Calculated properties

crystal & space group & method & remark & total magnetic moment per atom [μB/atom] \\
\hline
cubic Al$_2$CTa$_3$ & P4$_1$32 & DFT-r2SCAN & - & 0.0 \\
trigonal BiPb$_2$ & P-3m1 & optB86b-vdW & - & 0.0 \\
tetragonal ordered Li$_2$Mg$_{0.75}$Cd$_{0.25}$SiTe$_4$ & P-4 & DFT-r2SCAN & - & 0.0 \\
cubic CoNi$_3$O$_4$ & Pm-3m & r²SCAN+U & - & 0.0 \\
Zr5BrCl3 & P3m1 & DFT-r2SCAN & - & 0.0 \\
tetragonal BeSiY & I4$_1$md & DFT-r2SCAN & - & 0.0 \\
orthorhombic Ba$_2$CuF$_6$ & Cmce & r²SCAN+U+rVV10 & the magnetic order is undecided & 0.1 \\
orthorhombic Al$_4$Be$_2$Fe & Cmmm & DFT-r2SCAN & - & 0.0 \\
tetragonal AlNbO$_4$ & I4$_1$md & r²SCANh & - & 0.0 \\
Ba2Hf3O8 & C2/m & DFT-r2SCAN & - & 0.0 \\
Ba2Ca2Zn3As3F5 & R-3m & DFT-r2SCAN & - & 0.0 \\
Y2AlTeSeBr3Cl2 & C2 & DFT-r2SCAN & - & 0.0 \\
trirutile MgO$_6$Ta$_2$ & - & DFT-r2SCAN & - & 0.0 \\
LiPdCrO4 & P2/m & r²SCAN+U & - & 0.0 \\
rhombohedral AlB$_5$Zr$_3$ & R32 & DFT-r2SCAN & - & 0.0 \\
trigonal HfN$_6$ScZn$_6$ & P-3m1 & DFT-r2SCAN & - & 0.0 \\
cubic Lu$_2$O$_3$ & Ia-3 & DFT-r2SCAN & - & 0.0 \\
monoclinic AsCa$_2$LiS$_4$Y$_2$ & C2/m & r²SCAN+rVV10 & - & 0.0 \\
orthorhombic AlF$_2$O$_6$V$_3$ & Pmma & r²SCAN+U & the magnetic order is undecided & 0.3 \\
orthorhombic GeS & Cmc2$_1$ & r²SCAN+D4 & - & 0.0 \\
rhombohedral KO$_3$Sb & R-3 & DFT-r2SCAN & - & 0.0 \\
Hf3ZrC4 & Cmmm & DFT-r2SCAN & - & 0.0 \\
orthorhombic PdSe$_2$Tl$_2$ & Cmc2$_1$ & vdW-DF3-opt2 & - & 0.0 \\
tetragonal Ag$_3$Mn & I4/mmm & DFT-r2SCAN & - & 0.0 \\
rhombohedral BiTe & R3m & r²SCAN+rVV10 & - & 0.0 \\
CaZnTi2O6 & P42mc & r²SCANh & - & 0.0 \\
tetragonal NRhSc$_2$ & P4mm & DFT-PBEsol & - & 0.0 \\
SrAl2O4 & P21 & DFT-r2SCAN & - & 0.0 \\
tetragonal Mn$_5$N$_5$Ni & P4/mmm & DFT-PBEsol & - & 0.0 \\
rhombohedral CaGeN$_2$ & R-3m & r²SCAN+rVV10 & - & 0.0 \\
orthorhombic Ni$_2$Te$_2$W & Pnma & DFT-r2SCAN & - & 0.0 \\
triclinic O$_{12}$PbSnTi$_2$W$_2$ & P1 & DFT-r2SCAN & - & 0.0 \\